Computed values

HfNiPdPt (No. 47)
functional: DFT-r2SCAN
states at the Fermi level: 0.11 per eV per atom

Ti3V2As3 (No. 193)
functional: DFT-r2SCAN
states at the Fermi level: 0.67 per eV per atom

Ba2SrAl2Si2 (No. 71)
functional: DFT-r2SCAN
states at the Fermi level: 0.31 per eV per atom

Zr5RuCu4 (No. 123)
functional: DFT-r2SCAN
states at the Fermi level: 0.58 per eV per atom

W2Ru3Os3 (No. 6)
functional: DFT-r2SCAN
states at the Fermi level: 0.88 per eV per atom

Ca2MgScSe4 (No. 10)
functional: DFT-r2SCAN
states at the Fermi level: 0.34 per eV per atom

Y3SbS2 (No. 164)
functional: DFT-r2SCAN
states at the Fermi level: 0.34 per eV per atom

Ti3VN (No. 221)
functional: DFT-r2SCAN
states at the Fermi level: 0.68 per eV per atom